First-principles data

compound & system & method & remark & result \\
\hline
Si substituting for Ir at the metastable form of the coincidence interface of IrAl(110) with O-terminated α-quartz SiO2(0001) & areal solute density 1/1.27 nm⁻², commensurate 10:6 surface cells, θ = 0°, ε(SiO$_2$) = 1.4%, -0.6% & r2SCAN & this method missed its lab check; an idealized interface, with no sites tried inside the SiO2; the partner has distorted; the clean interface may be only metastable; the host has moments that may be an artifact; the fracture surfaces are metastable; the conductor would break within itself first; the bare oxygen-rich face may have a lower form & effect of solute on work of separation, per solute atom, Rice-Wang (positive = cohesion-enhancing, negative = embrittling), IrAl-side fracture surface carrying the solute 0.41 eV; ΔW$_{sep}$ (solute on the IrAl fracture surface) 0.05 J/m2 \\
Al substituting for Si at the tetragonal MoSi$_2$(110)/Ti-terminated TiN(111) coincidence interface & areal solute density 1/0.71 nm⁻², commensurate 4:9 surface cells, θ = 0.1°, ε(TiN) = 0.9%, 0.6% & PBEsol & the same calculation in r2SCAN missed its lab check; an idealized interface, with no sites tried inside the TiN; the conductor would break within itself first & effect of solute on work of separation, per solute atom, Rice-Wang (positive = cohesion-enhancing, negative = embrittling), MoSi$_2$-side fracture surface carrying the solute -0.30 eV \\
Ag_Co at the Σ11 (113)[1$\bar{1}$0] symmetric tilt grain boundary in CaF2-type CoSi$_2$ & areal solute density 1/0.94 nm⁻² & PBEsol & not checked against measurements; the fracture surfaces are metastable & Rice-Wang change in work of separation per solute atom, solute at its most stable site on either fracture surface (negative if embrittling) -1.66 eV \\
Ir(111)/Ru(0001) (coherent interface, interfacial solute: S) & 1 solute per 0.77 nm², 1:1 surface unit cell match, twist angle 0°, Ru strain 0.5% and 0.5% & RPBE & the same calculation in r2SCAN missed its lab check; an idealized interface, with no sites tried inside the Ru; the conductor would break within itself first & Δ(2γ_int) per solute atom in the Rice-Wang model, solute on the Ru fracture surface (negative = embrittling) -4.77 eV \\